Relaxed structures from a DFT study of Bi on As's site at the As core of the Lomer edge dislocation in GaAs (F-43m)

They can include metastable forms and reference structures, such as a clean host or a free molecule. Learned potentials proposed many of the starting structures, and made any amorphous part.

The defect in the dipole's cell (As279BiGa280), relaxed in r2SCAN:
560
Lattice="19.9079 -20.1493 -2.0116 19.9108 20.1493 1.9971 0 0 16.0337" pbc="T T T"
Ga 19.967 -18.004 -0.008
As 22.054 -16.564 -0.009
As 18.098 -16.508 -0.008
Ga 24.43 -12.285 -0.009
Ga 20.438 -12.25 -0.008
Ga 16.542 -12.144 -0.006
Ga 12.625 -11.973 -0.004
As 26.51 -10.887 -0.01
As 18.529 -10.755 -0.007
As 22.452 -10.814 -0.009
As 10.615 -10.666 -0.004
As 14.637 -10.677 -0.006
Ga 8.633 -6.673 -0.003
Ga 12.598 -6.672 -0.005
Ga 16.5 -6.558 -0.006
Ga 20.367 -6.476 -0.008
Ga 24.376 -6.473 -0.01
Ga 28.467 -6.384 -0.011
Ga 32.584 -6.384 -0.012
As 10.615 -5.36 -0.004
As 6.727 -5.222 -0.003
As 14.504 -5.222 -0.005
As 18.357 -5.033 -0.007
As 22.318 -5.029 -0.009
As 26.355 -4.982 -0.011
As 34.696 -4.983 -0.013
As 30.525 -4.863 -0.011
Ga 9.399 -1.236 -0.004
Ga 11.833 -1.236 -0.004
Ga 5.553 -0.821 -0.002
Ga 15.677 -0.82 -0.007
Ga 1.541 -0.742 -0.001
Ga 19.691 -0.742 -0.008
Ga 23.726 -0.701 -0.01
Ga 27.812 -0.651 -0.025
Ga 33.24 -0.65 -0.027
Ga 37.325 -0.701 -0.015
As 19.555 -19.403 1.996
Ga 18.293 -15.093 1.998
Ga 22.258 -15.141 1.997
As 20.329 -13.671 1.997
As 24.346 -13.738 1.995
As 16.47 -13.523 1.998
Ga 18.529 -9.36 1.997
Ga 22.453 -9.369 1.995
Ga 26.499 -9.397 1.994
Ga 10.615 -9.327 2.005
Ga 14.63 -9.326 1.997
As 8.605 -8.014 2.002
As 12.625 -8.013 2
As 16.581 -7.927 1.997
As 20.47 -7.9 1.996
As 24.463 -7.933 1.994
As 28.511 -7.88 1.993
Ga 10.615 -4.027 2
Ga 6.845 -3.861 2
Ga 14.387 -3.861 1.999
Ga 18.161 -3.621 1.996
Ga 22.13 -3.597 1.995
Ga 26.219 -3.527 1.994
Ga 34.833 -3.528 1.992
Ga 30.526 -3.369 1.993
As 8.791 -2.51 2
As 12.44 -2.511 2
As 5.12 -2.212 2.002
As 16.111 -2.212 1.997
As 20.05 -2.146 1.996
As 24.058 -2.12 1.995
As 36.992 -2.12 1.99
As 28.221 -2.034 1.994
As 32.831 -2.034 1.992
Ga 8.185 1.91 2.002
Ga 13.047 1.911 1.998
Ga 4.061 2.098 2.003
Ga 17.172 2.098 1.997
Ga 21.174 2.145 1.996
Ga 25.092 2.202 1.996
Ga 35.959 2.204 1.99
Ga 28.704 2.558 1.994
Ga 32.344 2.556 1.992
As 10.616 3.106 2
As 6.244 3.468 2.002
As 14.988 3.467 1.998
As 19.086 3.585 1.997
As 23.042 3.64 1.996
As 26.745 3.913 1.994
As 34.303 3.912 1.992
Bi 30.524 4.362 1.988
Ga 8.6 7.716 2.001
Ga 12.634 7.715 2
Ga 16.711 7.864 1.998
Ga 20.704 7.899 1.997
Ga 24.599 8.006 1.995
Ga 28.517 8.176 1.995
As 10.617 9.239 2
As 14.631 9.262 1.999
As 18.69 9.335 1.998
As 22.612 9.395 1.996
As 26.504 9.472 1.995
Ga 24.642 13.591 1.995
Ga 16.767 13.675 1.999
Ga 20.775 13.673 1.997
As 18.824 15.12 1.997
As 22.784 15.116 1.996
Ga 19.948 -18.003 4
As 22.042 -16.566 4
As 18.072 -16.512 4
Ga 24.431 -12.285 3.999
Ga 20.441 -12.249 4.002
Ga 16.545 -12.141 4.002
Ga 12.658 -11.935 4.032
As 26.511 -10.887 3.998
As 18.533 -10.754 4.002
As 22.454 -10.813 4
As 10.615 -10.666 4.011
As 14.663 -10.647 4.017
Ga 8.632 -6.671 4.006
Ga 12.599 -6.67 4.003
Ga 16.5 -6.559 4.001
Ga 20.367 -6.476 4
Ga 24.376 -6.473 3.999
Ga 28.467 -6.384 3.998
Ga 32.584 -6.384 3.997
As 10.615 -5.359 4.004
As 6.726 -5.22 4.005
As 14.505 -5.221 4.003
As 18.357 -5.033 4
As 22.318 -5.029 4
As 26.355 -4.982 3.998
As 34.696 -4.982 3.997
As 30.525 -4.863 3.997
Ga 9.399 -1.235 4.004
Ga 11.833 -1.236 4.003
Ga 5.553 -0.821 4.006
Ga 15.677 -0.82 4.002
Ga 1.54 -0.741 4.007
Ga 19.691 -0.741 4
Ga 23.726 -0.701 4
Ga 27.812 -0.65 4.012
Ga 37.325 -0.701 3.995
Ga 33.24 -0.65 4.01
As 7.749 0.531 4.005
As 13.481 0.531 4.002
As 3.677 0.696 4.007
As 17.554 0.696 4
As 21.585 0.746 3.999
As 25.621 0.813 3.998
As 35.431 0.814 3.992
As 29.274 1.305 4.017
As 31.775 1.304 4.016
Ga 10.616 4.632 4.005
Ga 6.402 4.909 4.006
Ga 14.831 4.909 4.003
Ga 18.883 5.008 4.002
Ga 22.848 5.055 4.002
Ga 26.687 5.298 3.998
Ga 34.365 5.297 3.996
As 8.582 6.212 4.005
As 12.651 6.211 4.004
As 16.794 6.411 4.003
As 20.812 6.478 4.002
As 24.67 6.627 3.999
As 28.482 6.884 4.033
As 32.57 6.884 4.031
Ga 10.617 10.743 4.005
Ga 14.643 10.751 4.003
Ga 18.689 10.78 4.002
Ga 22.612 10.789 4
Ga 26.512 10.823 3.998
As 16.679 12.216 4.003
As 20.671 12.249 4.001
As 24.561 12.222 3.998
As 12.631 12.269 4.004
Ga 22.981 16.527 4
Ga 19.013 16.552 4.002
As 21.092 18.003 4.001
Ga 30.526 5.709 4.188
As 19.552 -19.404 6.005
Ga 18.289 -15.096 6.005
Ga 22.255 -15.142 6.004
As 20.326 -13.674 6.004
As 24.345 -13.739 6.003
As 16.474 -13.518 6.007
Ga 18.531 -9.359 6.006
Ga 22.454 -9.369 6.004
Ga 26.499 -9.398 6.003
Ga 10.615 -9.32 6.012
Ga 14.639 -9.309 6.019
As 8.604 -8.008 6.012
As 12.626 -8.008 6.01
As 16.59 -7.916 6.012
As 20.472 -7.9 6.005
As 24.463 -7.933 6.003
As 28.511 -7.881 6.002
Ga 10.615 -4.025 6.007
Ga 6.845 -3.859 6.009
Ga 14.387 -3.859 6.007
Ga 18.162 -3.619 6.003
Ga 22.13 -3.598 6.004
Ga 26.215 -3.534 6.007
Ga 34.837 -3.534 6.005
Ga 30.526 -3.376 6.005
As 8.791 -2.508 6.008
As 12.44 -2.509 6.008
As 5.12 -2.211 6.01
As 16.111 -2.211 6.006
As 20.051 -2.145 6.004
As 24.058 -2.121 6.004
As 36.992 -2.121 6
As 28.219 -2.047 6.013
As 32.833 -2.048 6.011
Ga 8.182 1.91 6.01
Ga 13.05 1.91 6.007
Ga 4.052 2.098 6.012
Ga 17.18 2.098 6.005
Ga 21.192 2.146 6.004
Ga 25.128 2.201 6.002
Ga 35.924 2.202 5.996
Ga 28.786 2.675 6.002
Ga 32.264 2.673 6
As 10.616 3.106 6.009
As 6.239 3.467 6.01
As 14.993 3.467 6.007
As 19.098 3.584 6.006
As 23.069 3.636 6.004
As 26.768 3.931 6.005
As 34.282 3.93 6.003
Ga 8.6 7.716 6.01
Ga 12.634 7.715 6.008
Ga 16.71 7.864 6.007
Ga 20.701 7.9 6.006
Ga 24.595 8.008 6.003
Ga 28.483 8.214 6.031
As 10.617 9.239 6.009
As 14.63 9.262 6.008
As 18.688 9.335 6.007
As 22.608 9.396 6.004
As 26.479 9.502 6.018
Ga 24.642 13.591 6.002
Ga 16.767 13.675 6.007
Ga 20.774 13.673 6.005
As 18.824 15.12 6.006
As 22.784 15.115 6.004
As 30.525 4.265 6.061
Ga 19.947 -18.004 8.01
As 22.041 -16.566 8.008
As 18.07 -16.512 8.009
Ga 20.438 -12.251 8.009
Ga 24.43 -12.286 8.007
Ga 16.544 -12.139 8.011
Ga 12.635 -11.968 8.012
As 26.51 -10.888 8.006
As 18.532 -10.753 8.01
As 22.451 -10.815 8.007
As 10.615 -10.667 8.013
As 14.643 -10.669 8.011
Ga 8.632 -6.665 8.014
Ga 12.598 -6.664 8.012
Ga 16.507 -6.546 8.011
Ga 20.368 -6.476 8.009
Ga 24.375 -6.476 8.009
Ga 28.467 -6.386 8.007
Ga 32.584 -6.387 8.006
As 10.615 -5.353 8.013
As 6.725 -5.217 8.014
As 14.506 -5.217 8.012
As 18.364 -5.025 8.01
As 22.319 -5.029 8.009
As 26.354 -4.986 8.01
As 34.697 -4.986 8.008
As 30.525 -4.866 8.009
Ga 9.399 -1.236 8.013
Ga 11.833 -1.236 8.013
Ga 5.552 -0.82 8.015
Ga 15.679 -0.82 8.01
Ga 1.538 -0.741 8.016
Ga 19.693 -0.741 8.009
Ga 23.728 -0.701 8.008
Ga 37.323 -0.701 8.003
Ga 27.818 -0.63 8.007
Ga 33.234 -0.63 8.005
As 7.749 0.53 8.014
As 13.482 0.531 8.011
As 3.675 0.695 8.016
As 17.556 0.696 8.009
As 21.588 0.745 8.008
As 25.624 0.814 8.008
As 35.428 0.815 8.002
As 29.28 1.335 8.006
As 31.77 1.334 8.005
Ga 10.616 4.631 8.013
Ga 6.401 4.909 8.014
Ga 14.832 4.908 8.011
Ga 18.886 5.007 8.01
Ga 22.853 5.052 8.009
Ga 26.682 5.308 8.009
Ga 34.37 5.307 8.006
Ga 30.526 5.586 8.034
As 8.581 6.211 8.013
As 12.652 6.21 8.012
As 16.796 6.41 8.011
As 20.815 6.475 8.009
As 24.666 6.631 8.008
As 28.514 6.845 8.011
As 32.538 6.845 8.009
Ga 10.617 10.743 8.013
Ga 14.643 10.751 8.012
Ga 18.688 10.78 8.011
Ga 22.611 10.791 8.008
Ga 26.503 10.84 8.02
As 16.678 12.216 8.012
As 20.669 12.25 8.009
As 24.552 12.233 8.013
As 12.631 12.268 8.013
Ga 22.98 16.53 8.007
Ga 19.013 16.551 8.01
As 21.091 18.004 8.008
As 19.551 -19.403 10.015
Ga 18.289 -15.096 10.014
Ga 22.255 -15.142 10.013
As 20.326 -13.674 10.013
As 24.344 -13.739 10.012
As 16.474 -13.518 10.015
Ga 18.531 -9.359 10.014
Ga 22.452 -9.371 10.011
Ga 26.499 -9.4 10.01
Ga 10.615 -9.321 10.014
Ga 14.639 -9.308 10.002
As 8.604 -8.008 10.015
As 12.626 -8.008 10.014
As 16.59 -7.916 10.01
As 20.471 -7.9 10.013
As 24.462 -7.936 10.011
As 28.511 -7.883 10.01
Ga 10.615 -4.025 10.019
Ga 6.845 -3.858 10.019
Ga 14.387 -3.858 10.017
Ga 18.163 -3.619 10.016
Ga 22.131 -3.598 10.013
Ga 26.219 -3.526 10.011
Ga 34.832 -3.527 10.009
Ga 30.526 -3.368 10.01
As 8.791 -2.508 10.018
As 12.44 -2.509 10.018
As 5.119 -2.211 10.02
As 16.112 -2.21 10.015
As 20.052 -2.145 10.015
As 24.059 -2.12 10.012
As 36.991 -2.12 10.007
As 28.222 -2.032 10.011
As 32.829 -2.032 10.009
Ga 8.181 1.91 10.019
Ga 13.05 1.91 10.015
Ga 4.051 2.098 10.021
Ga 17.181 2.098 10.014
Ga 21.194 2.145 10.013
Ga 25.13 2.203 10.013
Ga 35.922 2.204 10.007
Ga 28.79 2.675 10.011
Ga 32.261 2.674 10.009
As 10.616 3.106 10.017
As 6.238 3.467 10.019
As 14.994 3.466 10.015
As 19.099 3.583 10.014
As 23.07 3.636 10.013
As 26.771 3.931 10.011
As 34.28 3.931 10.008
As 30.526 4.269 10.009
Ga 8.6 7.715 10.017
Ga 12.634 7.715 10.016
Ga 16.712 7.863 10.015
Ga 20.704 7.898 10.013
Ga 24.596 8.01 10.012
Ga 28.507 8.181 10.011
As 10.617 9.238 10.017
As 14.631 9.261 10.016
As 18.69 9.333 10.014
As 22.609 9.397 10.012
As 26.498 9.48 10.012
Ga 24.635 13.604 10.012
Ga 16.768 13.673 10.017
Ga 20.773 13.673 10.014
As 18.823 15.12 10.015
As 22.777 15.124 10.013
Ga 19.948 -18.003 12.019
As 22.042 -16.565 12.017
As 18.071 -16.512 12.018
Ga 24.431 -12.286 12.015
Ga 20.44 -12.25 12.017
Ga 16.545 -12.142 12.02
Ga 12.659 -11.934 11.991
As 26.511 -10.888 12.015
As 18.532 -10.754 12.019
As 22.453 -10.814 12.016
As 10.615 -10.666 12.015
As 14.663 -10.646 12.004
Ga 8.632 -6.671 12.022
Ga 12.599 -6.67 12.02
Ga 16.499 -6.559 12.02
Ga 20.367 -6.476 12.017
Ga 24.374 -6.476 12.013
Ga 28.467 -6.386 12.013
Ga 32.584 -6.387 12.012
As 10.615 -5.359 12.021
As 6.726 -5.22 12.022
As 14.504 -5.221 12.02
As 18.357 -5.034 12.019
As 22.318 -5.03 12.016
As 26.353 -4.986 12.011
As 34.698 -4.987 12.009
As 30.525 -4.866 12.01
Ga 9.399 -1.234 12.022
Ga 11.833 -1.235 12.022
Ga 5.552 -0.82 12.024
Ga 15.679 -0.82 12.019
Ga 1.538 -0.74 12.025
Ga 19.694 -0.74 12.019
Ga 23.729 -0.701 12.016
Ga 37.322 -0.701 12.012
Ga 27.818 -0.63 12.014
Ga 33.234 -0.63 12.012
As 7.748 0.531 12.023
As 13.482 0.531 12.02
As 3.675 0.696 12.025
As 17.556 0.696 12.018
As 21.588 0.746 12.018
As 25.624 0.814 12.017
As 35.428 0.815 12.012
As 29.28 1.335 12.015
As 31.77 1.335 12.013
Ga 10.616 4.631 12.021
Ga 6.401 4.909 12.023
Ga 14.832 4.908 12.02
Ga 18.886 5.007 12.018
Ga 22.853 5.052 12.018
Ga 26.681 5.308 12.013
Ga 34.37 5.307 12.011
Ga 30.526 5.586 11.985
As 8.581 6.211 12.022
As 12.652 6.211 12.021
As 16.796 6.41 12.019
As 20.815 6.475 12.018
As 24.666 6.631 12.016
As 28.514 6.844 12.011
As 32.538 6.845 12.009
Ga 10.617 10.741 12.021
Ga 14.643 10.749 12.02
Ga 18.69 10.778 12.019
Ga 22.611 10.79 12.017
Ga 26.502 10.84 12.003
As 16.68 12.212 12.019
As 20.67 12.249 12.018
As 24.552 12.233 12.011
As 12.631 12.266 12.021
Ga 22.979 16.53 12.02
Ga 19.012 16.552 12.019
As 21.09 18.005 12.019
As 19.556 -19.404 14.023
Ga 18.293 -15.093 14.021
Ga 22.258 -15.141 14.02
As 20.329 -13.671 14.02
As 24.346 -13.738 14.02
As 16.47 -13.523 14.024
Ga 18.529 -9.361 14.023
Ga 22.453 -9.369 14.02
Ga 26.499 -9.398 14.019
Ga 10.615 -9.327 14.021
Ga 14.629 -9.326 14.025
As 8.605 -8.014 14.026
As 12.625 -8.013 14.024
As 16.581 -7.928 14.025
As 20.47 -7.9 14.022
As 24.462 -7.933 14.019
As 28.511 -7.881 14.018
Ga 10.615 -4.027 14.025
Ga 6.845 -3.861 14.027
Ga 14.387 -3.861 14.025
Ga 18.161 -3.622 14.022
Ga 22.129 -3.598 14.02
Ga 26.215 -3.534 14.014
Ga 34.837 -3.534 14.012
Ga 30.526 -3.377 14.014
As 8.791 -2.51 14.025
As 12.44 -2.511 14.025
As 5.12 -2.212 14.028
As 16.111 -2.212 14.023
As 20.05 -2.147 14.022
As 24.058 -2.122 14.02
As 36.992 -2.122 14.015
As 28.219 -2.048 14.008
As 32.833 -2.048 14.006
Ga 8.182 1.91 14.027
Ga 13.05 1.911 14.024
Ga 4.052 2.099 14.029
Ga 17.18 2.099 14.022
Ga 21.192 2.146 14.022
Ga 25.128 2.201 14.023
Ga 35.924 2.202 14.018
Ga 28.786 2.674 14.019
Ga 32.265 2.673 14.018
As 10.616 3.106 14.025
As 6.239 3.467 14.027
As 14.993 3.467 14.024
As 19.098 3.584 14.023
As 23.069 3.637 14.022
As 26.768 3.93 14.016
As 34.282 3.93 14.014
As 30.526 4.264 13.958
Ga 8.6 7.715 14.026
Ga 12.634 7.715 14.025
Ga 16.711 7.863 14.023
Ga 20.702 7.899 14.021
Ga 24.596 8.008 14.021
Ga 28.483 8.214 13.99
As 10.617 9.239 14.026
As 14.63 9.261 14.024
As 18.688 9.334 14.023
As 22.609 9.395 14.021
As 26.478 9.502 14.005
Ga 24.643 13.591 14.021
Ga 16.769 13.673 14.022
Ga 20.775 13.673 14.022
As 18.824 15.119 14.022
As 22.784 15.115 14.022
Ga 30.526 5.717 15.825
As 7.75 0.53 16.031
As 13.481 0.531 16.028
As 3.677 0.695 16.033
As 17.553 0.696 16.026
As 21.584 0.745 16.026
As 25.621 0.813 16.027
As 35.431 0.814 16.021
As 29.274 1.305 16.003
As 31.775 1.303 16.002
Ga 10.616 4.632 16.029
Ga 6.402 4.91 16.031
Ga 14.831 4.909 16.028
Ga 18.884 5.008 16.026
Ga 22.849 5.056 16.025
Ga 26.686 5.296 16.023
Ga 34.365 5.296 16.021
As 8.581 6.212 16.03
As 12.651 6.211 16.029
As 16.795 6.411 16.028
As 20.812 6.477 16.025
As 24.67 6.627 16.025
As 28.48 6.885 15.989
As 32.572 6.886 15.987
Ga 10.617 10.743 16.029
Ga 14.643 10.751 16.028
Ga 18.689 10.779 16.027
Ga 22.613 10.789 16.025
Ga 26.512 10.822 16.026
As 16.679 12.215 16.028
As 20.671 12.249 16.026
As 24.561 12.222 16.026
As 12.631 12.268 16.029
Ga 22.981 16.527 16.026
Ga 19.013 16.551 16.027
As 21.092 18.003 16.026
